Relaxed structures from a DFT study of IrH(PF3)4 adsorbed on Ir(111) precovered with 1.9 PF3 per nm²

They can include metastable forms and reference structures, such as a clean host or a free molecule. Learned potentials proposed many of the starting structures, and made any amorphous part.

A slab (F9Ir150P3), relaxed in rev-vdW-DF2 with the first 100 atoms held:
162
Lattice="13.643 0 0 -6.8215 11.8152 0 0 0 27.5" pbc="T T F"
Ir 1.364 0.788 6
Ir 4.093 0.788 6
Ir 6.821 0.788 6
Ir 9.55 0.788 6
Ir 12.279 0.788 6
Ir 0 3.151 6
Ir 2.729 3.151 6
Ir 5.457 3.151 6
Ir 8.186 3.151 6
Ir 10.914 3.151 6
Ir -1.364 5.514 6
Ir 1.364 5.514 6
Ir 4.093 5.514 6
Ir 6.822 5.514 6
Ir 9.55 5.514 6
Ir -2.729 7.877 6
Ir 0 7.877 6
Ir 2.729 7.877 6
Ir 5.457 7.877 6
Ir 8.186 7.877 6
Ir -4.093 10.24 6
Ir -1.364 10.24 6
Ir 1.364 10.24 6
Ir 4.093 10.24 6
Ir 6.822 10.24 6
Ir 0 0 8.228
Ir 2.729 0 8.228
Ir 5.457 0 8.228
Ir 8.186 0 8.228
Ir 10.914 0 8.228
Ir -1.364 2.363 8.228
Ir 1.364 2.363 8.228
Ir 4.093 2.363 8.228
Ir 6.822 2.363 8.228
Ir 9.55 2.363 8.228
Ir -2.729 4.726 8.228
Ir 0 4.726 8.228
Ir 2.729 4.726 8.228
Ir 5.457 4.726 8.228
Ir 8.186 4.726 8.228
Ir -4.093 7.089 8.228
Ir -1.364 7.089 8.228
Ir 1.364 7.089 8.228
Ir 4.093 7.089 8.228
Ir 6.821 7.089 8.228
Ir -5.457 9.452 8.228
Ir -2.729 9.452 8.228
Ir 0 9.452 8.228
Ir 2.729 9.452 8.228
Ir 5.457 9.452 8.228
Ir 0 1.575 10.456
Ir 2.729 1.575 10.456
Ir 5.457 1.575 10.456
Ir 8.186 1.575 10.456
Ir 10.914 1.575 10.456
Ir -1.364 3.938 10.456
Ir 1.364 3.938 10.456
Ir 4.093 3.938 10.456
Ir 6.822 3.938 10.456
Ir 9.55 3.938 10.456
Ir -2.729 6.301 10.456
Ir 0 6.301 10.456
Ir 2.729 6.301 10.456
Ir 5.457 6.301 10.456
Ir 8.186 6.301 10.456
Ir -4.093 8.665 10.456
Ir -1.364 8.665 10.456
Ir 1.364 8.665 10.456
Ir 4.093 8.665 10.456
Ir 6.821 8.665 10.456
Ir -5.457 11.027 10.456
Ir -2.729 11.027 10.456
Ir 0 11.027 10.456
Ir 2.729 11.027 10.456
Ir 5.457 11.027 10.456
Ir 1.364 0.788 12.684
Ir 4.093 0.788 12.684
Ir 6.821 0.788 12.684
Ir 9.55 0.788 12.684
Ir 12.279 0.788 12.684
Ir 0 3.151 12.684
Ir 2.729 3.151 12.684
Ir 5.457 3.151 12.684
Ir 8.186 3.151 12.684
Ir 10.914 3.151 12.684
Ir -1.364 5.514 12.684
Ir 1.364 5.514 12.684
Ir 4.093 5.514 12.684
Ir 6.822 5.514 12.684
Ir 9.55 5.514 12.684
Ir -2.729 7.877 12.684
Ir 0 7.877 12.684
Ir 2.729 7.877 12.684
Ir 5.457 7.877 12.684
Ir 8.186 7.877 12.684
Ir -4.093 10.24 12.684
Ir -1.364 10.24 12.684
Ir 1.364 10.24 12.684
Ir 4.093 10.24 12.684
Ir 6.822 10.24 12.684
Ir 8.192 0.007 14.918
Ir 1.363 2.359 14.899
Ir 4.099 2.362 14.899
Ir 6.838 2.353 14.915
Ir 9.541 2.352 14.916
Ir 12.277 2.355 14.9
Ir -2.727 4.722 14.9
Ir 0.003 4.728 14.9
Ir 2.729 4.729 14.899
Ir 5.461 4.722 14.9
Ir 8.189 4.718 14.896
Ir -4.09 7.088 14.896
Ir -1.356 7.091 14.897
Ir 1.367 7.103 14.913
Ir 4.091 7.095 14.901
Ir 6.822 7.091 14.9
Ir 0.016 9.447 14.917
Ir -2.723 9.452 14.899
Ir 2.723 9.451 14.919
Ir 5.454 9.465 14.916
Ir 8.182 9.454 14.897
Ir -4.094 11.813 14.901
Ir -1.354 11.813 14.9
Ir 4.099 11.808 14.921
Ir 6.81 11.807 14.913
Ir 0.013 1.603 17.078
Ir 2.73 1.577 17.082
Ir 5.43 1.572 17.076
Ir 10.931 1.599 17.076
Ir -1.362 3.941 17.085
Ir 1.368 3.939 17.083
Ir 4.091 3.938 17.081
Ir 6.813 3.965 17.076
Ir 9.562 3.965 17.077
Ir -2.73 6.304 17.083
Ir -0.018 6.278 17.078
Ir 2.743 6.278 17.078
Ir 5.461 6.295 17.082
Ir 8.186 6.303 17.082
Ir 4.102 8.639 17.077
Ir 6.839 8.645 17.076
Ir -4.091 8.662 17.08
Ir -1.392 8.658 17.077
Ir -5.43 11.023 17.077
Ir -2.734 11.029 17.082
Ir -0.025 11.029 17.076
Ir 2.73 11.028 17.076
Ir 8.179 1.585 17.294
Ir 1.358 8.656 17.295
Ir 5.468 11.029 17.294
P 8.155 1.634 19.454
P 1.336 8.602 19.455
P 5.533 11.026 19.453
F 6.96 2.339 20.19
F 9.332 2.333 20.222
F 1.334 7.213 20.188
F 0.138 9.262 20.225
F 5.562 9.656 20.219
F 6.736 11.718 20.188
F 8.136 0.281 20.253
F 2.514 9.269 20.254
F 4.366 11.709 20.255

A slab (F9Ir150P3), relaxed in rev-vdW-DF2 with the first 100 atoms held:
162
Lattice="13.643 0 0 -6.8215 11.8152 0 0 0 27.5" pbc="T T F"
Ir 1.364 0.788 6
Ir 4.093 0.788 6
Ir 6.821 0.788 6
Ir 9.55 0.788 6
Ir 12.279 0.788 6
Ir 0 3.151 6
Ir 2.729 3.151 6
Ir 5.457 3.151 6
Ir 8.186 3.151 6
Ir 10.914 3.151 6
Ir -1.364 5.514 6
Ir 1.364 5.514 6
Ir 4.093 5.514 6
Ir 6.822 5.514 6
Ir 9.55 5.514 6
Ir -2.729 7.877 6
Ir 0 7.877 6
Ir 2.729 7.877 6
Ir 5.457 7.877 6
Ir 8.186 7.877 6
Ir -4.093 10.24 6
Ir -1.364 10.24 6
Ir 1.364 10.24 6
Ir 4.093 10.24 6
Ir 6.822 10.24 6
Ir 0 0 8.228
Ir 2.729 0 8.228
Ir 5.457 0 8.228
Ir 8.186 0 8.228
Ir 10.914 0 8.228
Ir -1.364 2.363 8.228
Ir 1.364 2.363 8.228
Ir 4.093 2.363 8.228
Ir 6.822 2.363 8.228
Ir 9.55 2.363 8.228
Ir -2.729 4.726 8.228
Ir 0 4.726 8.228
Ir 2.729 4.726 8.228
Ir 5.457 4.726 8.228
Ir 8.186 4.726 8.228
Ir -4.093 7.089 8.228
Ir -1.364 7.089 8.228
Ir 1.364 7.089 8.228
Ir 4.093 7.089 8.228
Ir 6.821 7.089 8.228
Ir -5.457 9.452 8.228
Ir -2.729 9.452 8.228
Ir 0 9.452 8.228
Ir 2.729 9.452 8.228
Ir 5.457 9.452 8.228
Ir 0 1.575 10.456
Ir 2.729 1.575 10.456
Ir 5.457 1.575 10.456
Ir 8.186 1.575 10.456
Ir 10.914 1.575 10.456
Ir -1.364 3.938 10.456
Ir 1.364 3.938 10.456
Ir 4.093 3.938 10.456
Ir 6.822 3.938 10.456
Ir 9.55 3.938 10.456
Ir -2.729 6.301 10.456
Ir 0 6.301 10.456
Ir 2.729 6.301 10.456
Ir 5.457 6.301 10.456
Ir 8.186 6.301 10.456
Ir -4.093 8.665 10.456
Ir -1.364 8.665 10.456
Ir 1.364 8.665 10.456
Ir 4.093 8.665 10.456
Ir 6.821 8.665 10.456
Ir -5.457 11.027 10.456
Ir -2.729 11.027 10.456
Ir 0 11.027 10.456
Ir 2.729 11.027 10.456
Ir 5.457 11.027 10.456
Ir 1.364 0.788 12.684
Ir 4.093 0.788 12.684
Ir 6.821 0.788 12.684
Ir 9.55 0.788 12.684
Ir 12.279 0.788 12.684
Ir 0 3.151 12.684
Ir 2.729 3.151 12.684
Ir 5.457 3.151 12.684
Ir 8.186 3.151 12.684
Ir 10.914 3.151 12.684
Ir -1.364 5.514 12.684
Ir 1.364 5.514 12.684
Ir 4.093 5.514 12.684
Ir 6.822 5.514 12.684
Ir 9.55 5.514 12.684
Ir -2.729 7.877 12.684
Ir 0 7.877 12.684
Ir 2.729 7.877 12.684
Ir 5.457 7.877 12.684
Ir 8.186 7.877 12.684
Ir -4.093 10.24 12.684
Ir -1.364 10.24 12.684
Ir 1.364 10.24 12.684
Ir 4.093 10.24 12.684
Ir 6.822 10.24 12.684
Ir 2.733 0.002 14.9
Ir 5.464 0.006 14.9
Ir 8.189 0.009 14.915
Ir 1.372 2.364 14.894
Ir 4.098 2.377 14.917
Ir 6.83 2.357 14.916
Ir 9.541 2.354 14.912
Ir 12.277 2.361 14.9
Ir 0.006 4.726 14.899
Ir 2.746 4.721 14.919
Ir 5.447 4.72 14.921
Ir 8.184 4.718 14.9
Ir 10.914 4.722 14.9
Ir -4.092 7.087 14.895
Ir -1.36 7.087 14.894
Ir 1.375 7.086 14.901
Ir 4.095 7.097 14.914
Ir 6.817 7.087 14.901
Ir 2.741 9.448 14.917
Ir 5.447 9.444 14.911
Ir -2.726 9.452 14.894
Ir 0.007 9.454 14.903
Ir 8.183 9.451 14.901
Ir 4.09 11.81 14.898
Ir 6.821 11.812 14.899
Ir 5.448 1.547 17.076
Ir 0.001 1.578 17.084
Ir 2.712 1.551 17.078
Ir 10.939 1.574 17.077
Ir -1.362 3.94 17.08
Ir 1.337 3.933 17.077
Ir 6.84 3.961 17.074
Ir 9.564 3.964 17.078
Ir -2.726 6.305 17.082
Ir -0.008 6.302 17.082
Ir 2.702 6.305 17.077
Ir 5.486 6.308 17.077
Ir 8.196 6.305 17.083
Ir -4.09 8.665 17.079
Ir -1.37 8.66 17.082
Ir 1.339 8.656 17.077
Ir 6.848 8.664 17.078
Ir -5.455 11.024 17.082
Ir -2.731 11.021 17.083
Ir -0.02 11.005 17.077
Ir 2.737 11.034 17.073
Ir 5.472 11.05 17.077
Ir 8.189 1.575 17.298
Ir 4.088 3.934 17.291
Ir 4.091 8.669 17.297
P 8.23 1.549 19.456
P 4.056 3.909 19.453
P 4.095 8.71 19.455
F 8.116 0.177 20.21
F 9.488 2.114 20.207
F 4.051 2.529 20.202
F 2.85 4.573 20.206
F 5.224 4.594 20.245
F 2.871 9.336 20.212
F 5.239 9.48 20.207
F 7.126 2.332 20.254
F 4.178 7.358 20.25

A slab (F9Ir150P3), relaxed in rev-vdW-DF2 with the first 100 atoms held:
162
Lattice="13.643 0 0 -6.8215 11.8152 0 0 0 27.5" pbc="T T F"
Ir 1.364 0.788 6
Ir 4.093 0.788 6
Ir 6.821 0.788 6
Ir 9.55 0.788 6
Ir 12.279 0.788 6
Ir 0 3.151 6
Ir 2.729 3.151 6
Ir 5.457 3.151 6
Ir 8.186 3.151 6
Ir 10.914 3.151 6
Ir -1.364 5.514 6
Ir 1.364 5.514 6
Ir 4.093 5.514 6
Ir 6.822 5.514 6
Ir 9.55 5.514 6
Ir -2.729 7.877 6
Ir 0 7.877 6
Ir 2.729 7.877 6
Ir 5.457 7.877 6
Ir 8.186 7.877 6
Ir -4.093 10.24 6
Ir -1.364 10.24 6
Ir 1.364 10.24 6
Ir 4.093 10.24 6
Ir 6.822 10.24 6
Ir 0 0 8.228
Ir 2.729 0 8.228
Ir 5.457 0 8.228
Ir 8.186 0 8.228
Ir 10.914 0 8.228
Ir -1.364 2.363 8.228
Ir 1.364 2.363 8.228
Ir 4.093 2.363 8.228
Ir 6.822 2.363 8.228
Ir 9.55 2.363 8.228
Ir -2.729 4.726 8.228
Ir 0 4.726 8.228
Ir 2.729 4.726 8.228
Ir 5.457 4.726 8.228
Ir 8.186 4.726 8.228
Ir -4.093 7.089 8.228
Ir -1.364 7.089 8.228
Ir 1.364 7.089 8.228
Ir 4.093 7.089 8.228
Ir 6.821 7.089 8.228
Ir -5.457 9.452 8.228
Ir -2.729 9.452 8.228
Ir 0 9.452 8.228
Ir 2.729 9.452 8.228
Ir 5.457 9.452 8.228
Ir 0 1.575 10.456
Ir 2.729 1.575 10.456
Ir 5.457 1.575 10.456
Ir 8.186 1.575 10.456
Ir 10.914 1.575 10.456
Ir -1.364 3.938 10.456
Ir 1.364 3.938 10.456
Ir 4.093 3.938 10.456
Ir 6.822 3.938 10.456
Ir 9.55 3.938 10.456
Ir -2.729 6.301 10.456
Ir 0 6.301 10.456
Ir 2.729 6.301 10.456
Ir 5.457 6.301 10.456
Ir 8.186 6.301 10.456
Ir -4.093 8.665 10.456
Ir -1.364 8.665 10.456
Ir 1.364 8.665 10.456
Ir 4.093 8.665 10.456
Ir 6.821 8.665 10.456
Ir -5.457 11.027 10.456
Ir -2.729 11.027 10.456
Ir 0 11.027 10.456
Ir 2.729 11.027 10.456
Ir 5.457 11.027 10.456
Ir 1.364 0.788 12.684
Ir 4.093 0.788 12.684
Ir 6.821 0.788 12.684
Ir 9.55 0.788 12.684
Ir 12.279 0.788 12.684
Ir 0 3.151 12.684
Ir 2.729 3.151 12.684
Ir 5.457 3.151 12.684
Ir 8.186 3.151 12.684
Ir 10.914 3.151 12.684
Ir -1.364 5.514 12.684
Ir 1.364 5.514 12.684
Ir 4.093 5.514 12.684
Ir 6.822 5.514 12.684
Ir 9.55 5.514 12.684
Ir -2.729 7.877 12.684
Ir 0 7.877 12.684
Ir 2.729 7.877 12.684
Ir 5.457 7.877 12.684
Ir 8.186 7.877 12.684
Ir -4.093 10.24 12.684
Ir -1.364 10.24 12.684
Ir 1.364 10.24 12.684
Ir 4.093 10.24 12.684
Ir 6.822 10.24 12.684
Ir 0.005 0.002 14.899
Ir 2.736 0.004 14.9
Ir 5.459 0.012 14.912
Ir 8.183 0.002 14.896
Ir 10.916 -0.001 14.895
Ir -1.358 2.369 14.899
Ir 1.369 2.376 14.915
Ir 4.101 2.358 14.918
Ir 6.812 2.356 14.912
Ir 9.55 2.364 14.904
Ir -2.723 4.739 14.916
Ir 0.01 4.72 14.919
Ir 2.72 4.715 14.915
Ir 5.457 4.718 14.9
Ir 8.192 4.724 14.9
Ir -4.077 7.08 14.912
Ir -1.373 7.078 14.916
Ir 1.363 7.081 14.899
Ir 4.094 7.084 14.899
Ir 6.827 7.088 14.9
Ir -5.453 9.448 14.9
Ir -2.724 9.448 14.9
Ir -0.001 9.451 14.903
Ir 2.73 9.451 14.895
Ir 5.461 9.45 14.896
Ir 2.72 1.549 17.074
Ir -0.016 1.551 17.077
Ir 8.21 1.565 17.078
Ir 10.914 1.568 17.083
Ir -1.376 3.911 17.076
Ir 9.54 3.917 17.08
Ir 4.113 3.959 17.074
Ir 6.83 3.963 17.079
Ir 0.017 6.326 17.075
Ir 2.742 6.327 17.078
Ir 5.46 6.307 17.083
Ir 8.162 6.303 17.077
Ir -4.106 8.685 17.077
Ir -1.351 8.685 17.079
Ir 1.37 8.668 17.083
Ir 4.097 8.669 17.081
Ir 6.818 8.667 17.08
Ir -5.461 11.022 17.083
Ir -2.746 11.009 17.08
Ir 0.022 11.011 17.077
Ir 2.734 11.024 17.079
Ir 5.455 11.021 17.081
Ir 5.461 1.573 17.294
Ir 1.364 3.939 17.293
Ir -2.735 6.305 17.29
P 5.516 1.538 19.452
P 1.374 3.938 19.453
P -2.776 6.328 19.451
F 5.62 0.159 20.197
F 6.673 2.286 20.205
F 1.323 2.571 20.223
F 2.58 4.589 20.217
F 0.212 4.665 20.224
F -2.776 4.967 20.233
F -3.99 7.003 20.183
F -1.62 7.045 20.233
F 4.306 2.133 20.259

A slab (F9Ir150P3), relaxed in rev-vdW-DF2 with the first 100 atoms held:
162
Lattice="13.643 0 0 -6.8215 11.8152 0 0 0 27.5" pbc="T T F"
Ir 1.364 0.788 6
Ir 4.093 0.788 6
Ir 6.821 0.788 6
Ir 9.55 0.788 6
Ir 12.279 0.788 6
Ir 0 3.151 6
Ir 2.729 3.151 6
Ir 5.457 3.151 6
Ir 8.186 3.151 6
Ir 10.914 3.151 6
Ir -1.364 5.514 6
Ir 1.364 5.514 6
Ir 4.093 5.514 6
Ir 6.822 5.514 6
Ir 9.55 5.514 6
Ir -2.729 7.877 6
Ir 0 7.877 6
Ir 2.729 7.877 6
Ir 5.457 7.877 6
Ir 8.186 7.877 6
Ir -4.093 10.24 6
Ir -1.364 10.24 6
Ir 1.364 10.24 6
Ir 4.093 10.24 6
Ir 6.822 10.24 6
Ir 0 0 8.228
Ir 2.729 0 8.228
Ir 5.457 0 8.228
Ir 8.186 0 8.228
Ir 10.914 0 8.228
Ir -1.364 2.363 8.228
Ir 1.364 2.363 8.228
Ir 4.093 2.363 8.228
Ir 6.822 2.363 8.228
Ir 9.55 2.363 8.228
Ir -2.729 4.726 8.228
Ir 0 4.726 8.228
Ir 2.729 4.726 8.228
Ir 5.457 4.726 8.228
Ir 8.186 4.726 8.228
Ir -4.093 7.089 8.228
Ir -1.364 7.089 8.228
Ir 1.364 7.089 8.228
Ir 4.093 7.089 8.228
Ir 6.821 7.089 8.228
Ir -5.457 9.452 8.228
Ir -2.729 9.452 8.228
Ir 0 9.452 8.228
Ir 2.729 9.452 8.228
Ir 5.457 9.452 8.228
Ir 0 1.575 10.456
Ir 2.729 1.575 10.456
Ir 5.457 1.575 10.456
Ir 8.186 1.575 10.456
Ir 10.914 1.575 10.456
Ir -1.364 3.938 10.456
Ir 1.364 3.938 10.456
Ir 4.093 3.938 10.456
Ir 6.822 3.938 10.456
Ir 9.55 3.938 10.456
Ir -2.729 6.301 10.456
Ir 0 6.301 10.456
Ir 2.729 6.301 10.456
Ir 5.457 6.301 10.456
Ir 8.186 6.301 10.456
Ir -4.093 8.665 10.456
Ir -1.364 8.665 10.456
Ir 1.364 8.665 10.456
Ir 4.093 8.665 10.456
Ir 6.821 8.665 10.456
Ir -5.457 11.027 10.456
Ir -2.729 11.027 10.456
Ir 0 11.027 10.456
Ir 2.729 11.027 10.456
Ir 5.457 11.027 10.456
Ir 1.364 0.788 12.684
Ir 4.093 0.788 12.684
Ir 6.821 0.788 12.684
Ir 9.55 0.788 12.684
Ir 12.279 0.788 12.684
Ir 0 3.151 12.684
Ir 2.729 3.151 12.684
Ir 5.457 3.151 12.684
Ir 8.186 3.151 12.684
Ir 10.914 3.151 12.684
Ir -1.364 5.514 12.684
Ir 1.364 5.514 12.684
Ir 4.093 5.514 12.684
Ir 6.822 5.514 12.684
Ir 9.55 5.514 12.684
Ir -2.729 7.877 12.684
Ir 0 7.877 12.684
Ir 2.729 7.877 12.684
Ir 5.457 7.877 12.684
Ir 8.186 7.877 12.684
Ir -4.093 10.24 12.684
Ir -1.364 10.24 12.684
Ir 1.364 10.24 12.684
Ir 4.093 10.24 12.684
Ir 6.822 10.24 12.684
Ir 5.467 0 14.895
Ir 8.189 0.01 14.918
Ir 1.366 2.362 14.894
Ir 4.099 2.363 14.9
Ir 6.837 2.356 14.916
Ir 9.54 2.358 14.915
Ir 12.275 2.362 14.9
Ir 0.002 4.726 14.896
Ir 2.735 4.727 14.9
Ir 5.465 4.728 14.904
Ir 8.188 4.732 14.912
Ir 10.909 4.725 14.903
Ir -1.365 7.088 14.899
Ir 1.373 7.09 14.895
Ir 4.097 7.103 14.915
Ir 6.83 7.083 14.914
Ir 9.538 7.08 14.912
Ir -2.728 9.449 14.899
Ir 2.742 9.448 14.919
Ir 5.449 9.443 14.914
Ir 8.184 9.444 14.902
Ir 0.008 9.455 14.905
Ir -4.09 11.813 14.896
Ir 4.09 11.811 14.896
Ir 6.822 11.81 14.899
Ir 0.005 1.581 17.081
Ir 2.725 1.575 17.08
Ir 5.429 1.568 17.076
Ir 10.936 1.576 17.081
Ir -1.354 3.938 17.08
Ir 1.363 3.935 17.082
Ir 4.085 3.933 17.083
Ir 6.797 3.935 17.074
Ir 9.579 3.946 17.076
Ir -2.702 6.301 17.076
Ir 0 6.3 17.082
Ir 2.713 6.279 17.081
Ir 5.448 6.275 17.073
Ir -4.081 8.688 17.079
Ir -1.364 8.663 17.084
Ir 1.34 8.655 17.076
Ir 6.838 8.688 17.073
Ir -5.452 11.033 17.082
Ir -2.73 11.029 17.084
Ir -0.019 11.008 17.082
Ir 2.737 11.03 17.074
Ir 5.473 11.051 17.076
Ir 8.185 1.571 17.296
Ir 8.188 6.304 17.303
Ir 4.09 8.664 17.293
P 8.203 1.564 19.454
P 8.188 6.308 19.461
P 4.089 8.661 19.453
F 8.738 0.297 20.213
F 6.853 1.74 20.234
F 9.046 2.65 20.217
F 7.317 5.249 20.229
F 9.537 6.091 20.233
F 4.565 7.373 20.218
F 7.698 7.592 20.224
F 2.738 8.888 20.218
F 4.963 9.714 20.222

A slab (F21HIr151P7), relaxed in rev-vdW-DF2 with the first 100 atoms held:
180
Lattice="13.643 0 0 -6.8215 11.8152 0 0 0 32.5" pbc="T T F"
Ir 1.364 0.788 6
Ir 4.093 0.788 6
Ir 6.821 0.788 6
Ir 9.55 0.788 6
Ir 12.279 0.788 6
Ir 0 3.151 6
Ir 2.729 3.151 6
Ir 5.457 3.151 6
Ir 8.186 3.151 6
Ir 10.914 3.151 6
Ir -1.364 5.514 6
Ir 1.364 5.514 6
Ir 4.093 5.514 6
Ir 6.822 5.514 6
Ir 9.55 5.514 6
Ir -2.729 7.877 6
Ir 0 7.877 6
Ir 2.729 7.877 6
Ir 5.457 7.877 6
Ir 8.186 7.877 6
Ir -4.093 10.24 6
Ir -1.364 10.24 6
Ir 1.364 10.24 6
Ir 4.093 10.24 6
Ir 6.822 10.24 6
Ir 0 0 8.228
Ir 2.729 0 8.228
Ir 5.457 0 8.228
Ir 8.186 0 8.228
Ir 10.914 0 8.228
Ir -1.364 2.363 8.228
Ir 1.364 2.363 8.228
Ir 4.093 2.363 8.228
Ir 6.822 2.363 8.228
Ir 9.55 2.363 8.228
Ir -2.729 4.726 8.228
Ir 0 4.726 8.228
Ir 2.729 4.726 8.228
Ir 5.457 4.726 8.228
Ir 8.186 4.726 8.228
Ir -4.093 7.089 8.228
Ir -1.364 7.089 8.228
Ir 1.364 7.089 8.228
Ir 4.093 7.089 8.228
Ir 6.821 7.089 8.228
Ir -5.457 9.452 8.228
Ir -2.729 9.452 8.228
Ir 0 9.452 8.228
Ir 2.729 9.452 8.228
Ir 5.457 9.452 8.228
Ir 0 1.575 10.456
Ir 2.729 1.575 10.456
Ir 5.457 1.575 10.456
Ir 8.186 1.575 10.456
Ir 10.914 1.575 10.456
Ir -1.364 3.938 10.456
Ir 1.364 3.938 10.456
Ir 4.093 3.938 10.456
Ir 6.822 3.938 10.456
Ir 9.55 3.938 10.456
Ir -2.729 6.301 10.456
Ir 0 6.301 10.456
Ir 2.729 6.301 10.456
Ir 5.457 6.301 10.456
Ir 8.186 6.301 10.456
Ir -4.093 8.665 10.456
Ir -1.364 8.665 10.456
Ir 1.364 8.665 10.456
Ir 4.093 8.665 10.456
Ir 6.821 8.665 10.456
Ir -5.457 11.027 10.456
Ir -2.729 11.027 10.456
Ir 0 11.027 10.456
Ir 2.729 11.027 10.456
Ir 5.457 11.027 10.456
Ir 1.364 0.788 12.684
Ir 4.093 0.788 12.684
Ir 6.821 0.788 12.684
Ir 9.55 0.788 12.684
Ir 12.279 0.788 12.684
Ir 0 3.151 12.684
Ir 2.729 3.151 12.684
Ir 5.457 3.151 12.684
Ir 8.186 3.151 12.684
Ir 10.914 3.151 12.684
Ir -1.364 5.514 12.684
Ir 1.364 5.514 12.684
Ir 4.093 5.514 12.684
Ir 6.822 5.514 12.684
Ir 9.55 5.514 12.684
Ir -2.729 7.877 12.684
Ir 0 7.877 12.684
Ir 2.729 7.877 12.684
Ir 5.457 7.877 12.684
Ir 8.186 7.877 12.684
Ir -4.093 10.24 12.684
Ir -1.364 10.24 12.684
Ir 1.364 10.24 12.684
Ir 4.093 10.24 12.684
Ir 6.822 10.24 12.684
Ir 8.191 0.005 14.905
Ir 10.922 0.004 14.919
Ir 13.636 0.003 14.897
Ir 1.362 2.359 14.898
Ir 4.099 2.358 14.885
Ir 6.825 2.372 14.908
Ir 9.567 2.354 14.918
Ir 12.262 2.354 14.91
Ir -2.732 4.737 14.912
Ir 0 4.727 14.886
Ir 2.736 4.73 14.887
Ir 5.468 4.722 14.908
Ir 8.178 4.713 14.914
Ir -4.081 7.081 14.915
Ir -1.376 7.085 14.909
Ir 1.373 7.095 14.893
Ir 4.087 7.099 14.914
Ir 6.82 7.091 14.895
Ir -2.731 9.462 14.903
Ir -0.003 9.454 14.896
Ir 2.741 9.455 14.921
Ir 5.435 9.453 14.933
Ir 8.183 9.451 14.895
Ir -4.082 11.807 14.904
Ir -1.371 11.81 14.904
Ir 0.023 1.58 17.057
Ir 2.72 1.597 17.067
Ir 5.447 1.575 17.069
Ir 8.18 1.573 17.061
Ir -1.346 3.945 17.056
Ir 1.367 3.942 17.072
Ir 4.063 3.923 17.053
Ir 9.551 3.935 17.068
Ir 0.013 6.294 17.07
Ir 2.71 6.283 17.144
Ir 5.495 6.3 17.066
Ir 8.176 6.316 17.072
Ir -4.119 8.668 17.07
Ir -1.352 8.677 17.064
Ir 1.322 8.664 17.061
Ir 6.826 8.661 17.076
Ir -5.471 11.024 17.062
Ir -0.012 11.028 17.064
Ir 2.683 11.024 17.122
Ir 5.498 11.018 17.128
Ir 10.931 1.609 17.312
Ir 6.805 3.933 17.305
Ir -2.721 6.309 17.303
Ir 4.085 8.622 17.307
Ir -2.745 11.033 17.309
H 2.414 11.162 18.773
P 3.518 7.393 19.18
Ir 4.181 11.408 19.412
P 6.65 3.796 19.458
P -2.621 6.39 19.459
P -2.731 11.098 19.465
P 11.158 1.876 19.739
F -1.057 2.577 19.816
F 4.13 6.074 19.847
F 10.133 3.109 19.862
F 2.115 7.447 19.929
F 5.246 3.534 20.108
F 3.775 0.638 20.192
F 7.435 2.663 20.209
F -1.682 5.396 20.227
F -2.132 7.716 20.15
F 6.768 9.573 20.246
F -1.413 10.733 20.239
F 0.488 0.082 20.258
F 7.091 5.015 20.336
F 9.715 6.173 20.297
F 4.232 8.298 20.328
F -3.727 10.182 20.265
P 6.067 10.957 20.451
F 1.741 9.929 20.978
P 2.8 11.071 21.133
F 11.128 1.77 21.376
F 8.637 0.408 21.538
F 6.041 10.96 22.017
F 3.354 10.709 22.548
